elpasolite Rb2KGaF6 by DFT-LDA → volume 16.0 Å³ per atom